- KLiCu$_{2}$Cl$_{4}$ (I222): DFT (r2SCAN) mean electron effective mass 0.66 electron masses
- silver difluoride(101) surface (I4/mcm), thickness t = 3.7 Å: DFT (r2SCAN) mean distance to the nearest neighbour 2.041 Å, distance between the film's outermost nuclei 2.982 Å, shortest distance between two atoms 2.023 Å
- Na2ScSbTe4 (P2/m), Sn substituting for Sb, 1 in 4: DFT (r2SCAN) lattice constant a 7.546 Å, lattice constant b 4.307 Å, lattice constant c 7.881 Å, mean distance from the doped site to its 6 nearest neighbours 3.065 Å, change in volume per atom -0.189 %
- L10 AuCu, point defect $\mathrm{Sb_{Au}}$, 1 in every 16 substituted: BEEF-vdW density of states within about 0.4 eV of the Fermi level 0.287 states/eV per atom
- MgScNi (P-62m): hybrid DFT (HSE06) density of states within about 0.2 eV of the Fermi level 0.685 states/eV per atom
- AgAl2PtTi2 (P-6m2), (11-20) surface, thickness t = 6.6 Å: r2SCAN+SOC theoretical band gap 0.00 eV
- Ba$_{6}$Ga$_{2}$O (P2$_{1}$/c), point defect $\mathrm{Cs_{Ba}}$ (site 1 of 3), 1 in every 24 substituted: DFT (r2SCAN) substitution energy 0.93 eV
- W$_{5}$As$_{4}$(110) surface (I4/m), thickness t = 6.8 Å: r2SCAN+SOC density of states within about 0.2 eV of the Fermi level 0.625 states/eV per atom
- Ga$_{2}$TeSe (P6$_{3}$mc), free-standing 2D crystal, number of layers: 1: r2SCAN+D3(BJ) (remark: doubtful) ionization potential 5.70 eV
- InGaSSe (P2/m), point defect $\mathrm{Pb_{In}}$, 1 in every 8 substituted: DFT (PBEsol) lattice constant a 4.434 Å, lattice constant b 3.868 Å, lattice constant c 10.61 Å, mean distance from the doped site to its 4 nearest neighbours 2.819 Å, change in volume per atom -2.884 %
- HfTiAl$_{2}$ (P4/mmm), point defect $\mathrm{Zr_{Hf}}$, 1 in every 8 substituted: DFT (PBEsol) density of states within about 0.4 eV of the Fermi level 0.803 states/eV per atom
- Sn$_{8}$GeSi$_{7}$ (P-4), neutral point defect $\mathrm{Si_{i}}$, supercell size: 32 atoms, reference: pure elements: hybrid DFT (HSE06) (remark: doubtful: it includes the strain energy of another functional's geometry) formation energy 3.22 eV
- AuAlS$_{2}$ (P2/c): DFT-LDA hole mass (harmonic mean over directions) 0.351 m_e
- PbFCl-type calcium hydride chloride, neutral point defect $\mathrm{V_{Ca}}$, 48-atom supercell: hybrid DFT (HSE06) (remark: doubtful: the run may have ended in a false, metastable or unconverged electronic or spin state) theoretical widest gap near the Fermi level 3.908 eV, theoretical gap between filled and empty levels 0.000 eV, largest spin moment on one atom 0.259 μB
- TiS (P63/mmc), Se substituting for S, 1 in 18: SCAN+rVV10 density of states within about 0.4 eV of the Fermi level 0.606 states/eV per atom
- SnGeSiO$_{6}$ (P312), neutral point defect $\mathrm{Li_{i}}$, 27-atom supercell: DFT (r2SCAN) largest shift of a host atom 0.127 Å